DFT results

## HgZnTe2 (space group P3m1)
PET-OMat-S (machine-learned potential) results
softest optical mode frequency at q = 0 (negative if unstable): 27.84 cm-1

## Mo4Ag (space group No. 69)
EAM (force field) results
softest optical mode frequency at q = 0 (negative if unstable): 56.66 cm-1

## theta-CuGa2 (space group No. 123), -0.75% biaxial strain in the (001) plane
MACE-MPA-0 (machine-learned potential) results
softest optical mode frequency at q = 0 (negative if unstable): 72.08 cm-1

## iron(II) selenide (FeSe), 2D sheet, +1% biaxial strain in its plane
MACE-MPA-0 (machine-learned potential) results
softest optical mode frequency at q = 0 (negative if unstable): 103.4 cm-1

## ordered Ga0.25Al0.75Sb0.5As0.5 (space group No. 6)
PET-OMat-S (machine-learned potential) results
softest optical mode frequency at q = 0 (negative if unstable): 52.66 cm-1

## cubic potassium antimonide, on the lattice of K3Bi
DFT-PBEsol results
softest optical mode frequency at q = 0 (negative if unstable): 52.17 cm-1

## Au3AgSn4 (space group No. 10)
PET-OMat-S (machine-learned potential) results
softest optical mode frequency at q = 0 (negative if unstable): 29.02 cm-1

## Sr2ZrSnO6 (space group No. 87)
rigid-ion Morse (force field) results
softest optical mode frequency at q = 0 (negative if unstable): -45.31 cm-1

## GeSSe (space group No. 156), +1% uniaxial strain along [1-100], other dimensions held
PBE+D3(BJ) results
softest optical mode frequency at q = 0 (negative if unstable): 146.6 cm-1

## RbBiO2 (space group No. 15)
PET-OMAD-S (machine-learned potential) results
softest optical mode frequency at q = 0 (negative if unstable): 60.16 cm-1

## spinel CdCr2S4 (space group Fd-3m), +0.5% biaxial strain in the (001) plane
DFT-r2SCAN results
softest optical mode frequency at q = 0 (negative if unstable): 94.68 cm-1

## Mn3ZnO4 (space group No. 166)
MACE-MPA-0 (machine-learned potential) results
softest optical mode frequency at q = 0 (negative if unstable): 85.07 cm-1

## ZrCd2 (space group No. 139), +1.5% biaxial strain in the (001) plane
DFT-PBEsol results
softest optical mode frequency at q = 0 (negative if unstable): 98.38 cm-1

## Hg3Al2S6 (space group No. 146)
SevenNet-l3i5 (machine-learned potential) results
softest optical mode frequency at q = 0 (negative if unstable): 23.35 cm-1

## CaF2-type nickel disilicide, +3.6% shear strain between [001] and [110]
PET-OMat-S (machine-learned potential) results
softest optical mode frequency at q = 0 (negative if unstable): 280.6 cm-1

## CsHg4As3 (space group No. 123), on the lattice of CsCd4As3
PET-MAD-S 1.6 (machine-learned potential) results
softest optical mode frequency at q = 0 (negative if unstable): -46.60 cm-1

## ordered Cd0.5Zn0.5Ga2O4 (space group No. 12)
SevenNet-0 (machine-learned potential) results
softest optical mode frequency at q = 0 (negative if unstable): 66.98 cm-1

## ordered In0.25Ga0.75Se (space group No. 156)
PET-OMat-S+D3(BJ) (machine-learned potential) results
softest optical mode frequency at q = 0 (negative if unstable): 19.40 cm-1

## zinc silicon nitride (ZnSiN2) (space group No. 160), +1.2% biaxial strain in the (0001) plane
DFT-PBEsol results
softest optical mode frequency at q = 0 (negative if unstable): 165.1 cm-1

## CoPtIr2Si4 (space group No. 6)
PET-OMat-S (machine-learned potential) results
softest optical mode frequency at q = 0 (negative if unstable): 83.70 cm-1

## Ac2ZnSn (space group Fm-3m), +1% biaxial strain in the (001) plane, other dimensions held
DFT-PBEsol results
softest optical mode frequency at q = 0 (negative if unstable): 80.55 cm-1

## TiVSi2 (space group No. 47)
DFT-PBE results
softest optical mode frequency at q = 0 (negative if unstable): 75.85 cm-1

## Zn2SnSe2Te (space group No. 139)
PET-OMat-S (machine-learned potential) results
softest optical mode frequency at q = 0 (negative if unstable): -115.6 cm-1

## In2GaPAs2 (space group Imm2), +1.5% biaxial strain in the (100) plane
vdW-DF-C09 results
softest optical mode frequency at q = 0 (negative if unstable): 49.04 cm-1

## In4AlP4As (space group Cm)
SevenNet-0 (machine-learned potential) results
softest optical mode frequency at q = 0 (negative if unstable): 53.95 cm-1

## BaPbZr2O6 (space group No. 38)
MACE-MPA-0+D3(BJ) (machine-learned potential) results
softest optical mode frequency at q = 0 (negative if unstable): -38.22 cm-1

## germanium nitride (Ge3N4) (space group No. 220), on the lattice of Zr3N4
DFT-PBEsol results
softest optical mode frequency at q = 0 (negative if unstable): 142.7 cm-1

## cubic perovskite CsHgF3, +1.2% biaxial strain in the (001) plane
DFT-PBEsol results
softest optical mode frequency at q = 0 (negative if unstable): 54.70 cm-1
direction-averaged optical dielectric constant: 3.308

## Ba2ZrSnO6 (space group No. 123), +0.5% biaxial strain in the (001) plane
rigid-ion Morse (force field) results
softest optical mode frequency at q = 0 (negative if unstable): 95.36 cm-1

## ordered Sn0.125Si0.875 (space group No. 146), at 6 GPa
DFT (LDA) results
softest optical mode frequency at q = 0 (negative if unstable): 57.20 cm-1

## Al3P2As (space group No. 44), -0.75% uniaxial strain along [001]
DFT-PBEsol results
softest optical mode frequency at q = 0 (negative if unstable): 106.0 cm-1
direction-averaged optical dielectric constant: 8.716

## ZrTiCN (space group No. 123)
DFT-PBEsol results
softest optical mode frequency at q = 0 (negative if unstable): 248.6 cm-1